First-principles data

[r2SCAN+rVV10] BaSr2V2O8 (R-3m): frequency of the lowest-lying optical mode = -91 cm⁻¹, wavenumber of the highest vibrational mode at the Brillouin zone center with TO–LO splitting = 932 cm⁻¹
[hybrid DFT (HSE06)] TlLaO3 (P63cm): computed Eg = 2.43 eV
[DFT (r2SCAN)] AlF3 (P6_322), temperature: 300: κph ∥ c (300 K, BTE, r2SCAN) = 32.05 W/m-K [measured: AlF3 (phase not stated): thermal conductivity = 0.31 W/(m K) (cross-plane, 0.194-0.544 um film on sapphire)]
[hybrid DFT (HSE06)] Mg2Mo3O8 (P63mc): computed minimum vertical gap between the valence and conduction bands = 3.04 eV, computed energy gap including spin-orbit interaction = 3.04 eV, mass density = 5.46 g/cm^3
[a model fitted to full electron-phonon transport (PBEsol, on bands fitted to HSE06's)] NaPrCd2S4 (P-3m1), carriers: electrons: highest direction-averaged electron power factor (PF), modelled by a fit to full matrix elements = 2.3 μW/(cm K²)
[DFT (r2SCAN)] CaNd5P2S4 (C2/m): mass density = 5.39 g/cm^3, energy relative to competing phases = 27 meV atom⁻¹, DOS at EF = 0.32 per eV per atom
[r2SCAN+rVV10] ZrNi2Be3 (P6/mmm): volume per atom = 11.1 Å^3/atom
[DFT (r2SCAN)] YNiZnSi2 (I-4m2): volume per atom = 15.7 Å^3/atom
[r2SCAN+rVV10] (100)-oriented Na2Sn2S3 surface (I2_13): specific surface energy = 0.52 J/m²
[r2SCAN+D4] TiTa2 (P-3m1): volume per atom = 17.7 Å^3/atom
[r2SCAN+rVV10] Se5S (C2): net magnetization = 0.00 μB per atom
[DFT (r2SCAN)] (111)-oriented YB6 surface (Pm-3m): workfunction = 4.17 eV [measured: YB6 (Pm-3m): work function = 2.22 eV (thermionic emission)]
[r2SCAN+rVV10] KTlGa2Te3 (P2/m): mass density = 5.44 g/cm^3, energy relative to competing phases = 19 meV atom⁻¹, cohesive energy = 3.01 eV atom⁻¹
[DFT (r2SCAN)] Ce2Lu10Pt3Al2Sn7O42 (P-3m1): net magnetization = 0.00 μB per atom
[DFT (r2SCAN)] ZrRuPo (F-43m): volume per atom = 22.1 Å^3/atom
[r2SCAN+rVV10] LiGa3SnP4 (P3m1): bulk modulus = 54 GPa